Computed values

When a single Mn adatom on W(110) is calculated with RPBE (remark: the same calculation in r2SCAN+rVV10 missed its lab check on barriers), the hopping barrier along the easiest diffusion direction is 0.339 eV.

We ran DFT-PBEsol on an isolated Cu adatom on Ta(110) with 25% Si in the top layer (remark: not checked against measurements; the added element's arrangement is assumed) and found that its hopping barrier along the easiest diffusion direction is 0.690 eV and its adatom–substrate atom exchange barrier is 0.672 eV.

When a F adatom on Cu(110) is calculated with DFT-PBEsol (remark: the same calculation in r2SCAN+rVV10 missed its lab check on barriers), the hopping barrier along the easiest diffusion direction is 0.387 eV.

When a single C adatom on bare AlN(10-10) is calculated with DFT-PBEsol (remark: the same calculation in r2SCAN+rVV10 missed its lab check on barriers), the hopping barrier along the easiest diffusion direction is 1.942 eV and the hopping diffusion barrier along the second easiest direction is 2.382 eV.

We ran RPBE on Mo/Cu(2 ML)/Ru(0001) (single adatom, pseudomorphic film) (remark: not checked against measurements; the adatom is metastable, as it's lower once it enters or rearranges the surface; functionals disagree on its spin; the added element's arrangement is assumed) and found that its hopping barrier along the easiest diffusion direction is 0.006 eV.

We ran r2SCAN+rVV10 on a single Cu adatom on bare wurtzite ZnO(10-10) (remark: this method missed its lab check on barriers; a lower route may have been missed) and found that its hopping barrier along the easiest diffusion direction is 0.380 eV.

We ran r2SCAN+rVV10 on a single Ru adatom on one layer of pseudomorphic Nb on Mo(110) (remark: not checked against measurements; the added element's arrangement is assumed) and found that its hopping barrier along the easiest diffusion direction is 0.582 eV.

We ran r2SCAN+rVV10 on a single copper adatom on cobalt (0001) subjected to 1.5% in-plane biaxial compression (remark: not checked against measurements) and found that its hopping barrier along the easiest diffusion direction is 0.056 eV.